With optB88-vdW//r2SCAN+rVV10, we obtain for the reaction [C6H5N]H* + MoO2Cl2 → [C6H5N]MoOCl2(OH)* at a full inhibitor layer of aniline (bound by aniline → C6H6N* + ½ H2; 2.0 per nm²), less one molecule per cell, on clean Co(0001) (1.47 nm² surface unit cell) (remark: not checked against measurements; other bonds change too) a reaction energy (from the separated reactants to the adsorbed products) of -2.95 eV. With rev-vdW-DF2//r2SCAN+rVV10, we obtain for the reaction Hf(NEtMe)4 → Hf(NEtMe)3* + NEtMe* (Hf(NEtMe)4 = tetrakis(ethylmethylamido)hafnium) at a full inhibitor layer of ethanol (bound by EtOH → C2H5O* + ½ H2; 5.7 per nm²) on clean Ru(0001) (1.57 nm² surface unit cell) (remark: not checked against measurements; a product has no bond to the surface, and might desorb; includes a rearrangement of the surface; the inhibitors move aside, over an unknown barrier) a reaction energy (from the separated reactants to the adsorbed products) of -0.32 eV. Calculations on the reaction [C2H5O]* + Ru(dmbd)(CO)3 → [C2H5O]Ru(dmbd)(CO)2* + CO (Ru(dmbd)(CO)3 = tricarbonyl(2,3-dimethylbutadiene)ruthenium) at a full inhibitor layer of ethanol (bound by EtOH → C2H5O* + ½ H2; 6.7 per nm²), less one molecule per cell, on bare TiN(100) (1.78 nm² cell) with rev-vdW-DF2//r2SCAN+rVV10 (remark: not checked against measurements) yield a reaction energy (from the separated reactants to the separated products) of 1.78 eV. With rev-vdW-DF2, we obtain for the reaction CHNC* → CH* + CN* on Mo(111) (remark: not checked against measurements) a reaction energy (each species adsorbed separately) of -0.98 eV.